{"formula": "theta-Al2O3", "sg": "C2/m", "case": "H substituting for O (site 2 of 3), 1 in 36", "xc": "LDA", "remark": "doubtful: it includes the strain energy of another functional's geometry", "substitution energy [eV]": 8.5}
{"formula": "GaIrY", "sg": "Pnma", "case": "titanium replacing yttrium (TiY), 1/8 substitution", "xc": "r2SCAN+SOC", "remark": "doubtful: it includes the strain energy of another functional's geometry", "substitution energy [eV]": 1.0}
{"formula": "Zr2Ti2VN5", "sg": "R-3m", "case": "Hf substituting for Zr, 1 in 8", "xc": "r2SCAN+SOC", "remark": "doubtful: the cells may differ in a second way, such as a distortion that only some of them made, so their differences needn't come from the stated change", "substitution energy [eV]": -0.1}
{"formula": "tetragonal O3RuSr", "sg": "I4/mcm", "case": "hafnium replacing strontium (HfSr), 1/8 substitution", "xc": "MS0", "remark": "doubtful: it includes the strain energy of another functional's geometry", "substitution energy [eV]": -0.3}
{"formula": "CsCl-type CoFe", "case": "titanium replacing cobalt (TiCo), 1/16 substitution", "xc": "r2SCAN", "remark": "doubtful", "substitution energy [eV]": 0.3}
{"formula": "InN3ScY", "sg": "P2/m", "case": "phosphorus replacing nitrogen (PN) (next to 3 In, 1 Sc and 2 Y), 1/12 substitution", "xc": "TM", "remark": "doubtful: it includes the strain energy of another functional's geometry", "substitution energy [eV]": 2.8}
{"formula": "ordered Hf0.5Ti0.5NiGe2", "sg": "P4mm", "case": "tantalum replacing hafnium (TaHf), 1/4 substitution", "xc": "GAM", "remark": "doubtful: it includes the strain energy of another functional's geometry", "substitution energy [eV]": 0.7}
{"formula": "MgBe2Te3", "sg": "Cc", "case": "Au substituting for Be (site 1 of 2), 1 in 12", "xc": "PBEsol", "substitution energy [eV]": 1.4}
{"formula": "Ag2MgSe4Sn", "sg": "I-4", "case": "bismuth replacing tin (BiSn), 1/4 substitution", "xc": "r2SCAN+SOC", "remark": "doubtful: it includes the strain energy of another functional's geometry", "substitution energy [eV]": 1.5}
{"formula": "MoNbS8W2", "sg": "Imm2", "case": "bismuth replacing tungsten (BiW), 1/4 substitution", "xc": "r2SCAN+SOC", "remark": "doubtful: it includes the strain energy of another functional's geometry", "substitution energy [eV]": 5.9}
{"formula": "ordered Hf0.5Zr0.5NiGe2", "sg": "P4mm", "case": "yttrium replacing zirconium (YZr), 1/4 substitution", "xc": "r2SCAN", "substitution energy [eV]": 0.1}
{"formula": "gamma-N3Nb4", "sg": "I4/mmm", "case": "yttrium replacing niobium (YNb) (5-fold site), 1/20 substitution", "xc": "r2SCAN", "substitution energy [eV]": -0.6}
{"formula": "AsMgPt5", "sg": "P4/mmm", "case": "silicon replacing arsenic (SiAs), 1/4 substitution", "xc": "vdW-DF", "remark": "doubtful: it includes the strain energy of another functional's geometry", "substitution energy [eV]": -1.4}
{"formula": "α-Sn", "sg": "Fd-3m", "case": "Br substituting for Sn, 1 in 32", "xc": "r2SCAN", "substitution energy [eV]": 0.9}
{"formula": "B11 AuTi", "case": "lithium replacing titanium (LiTi), 1/16 substitution", "xc": "r2SCAN", "substitution energy [eV]": 1.3}
{"formula": "A15 AuV3", "sg": "Pm-3n", "case": "iron replacing vanadium (Fe_V), 1/24 substitution", "xc": "SevenNet-0 (machine-learned potential)", "substitution energy [eV]": 0.1}